Ir (Fm-3m, no. 225), freestanding 3.11 nm thick membrane with (111) surface orientation, made, 14 atomic layers thick, top surface covered by an ordered fluorine overlayer at 7.8 atoms nm⁻², T = 300 K, current ∥ [10-1], from atomic-sphere projections by r²SCAN => percentage of ballistic conductance due to states more than 75% localized within 5 Å of the surface 0.0 %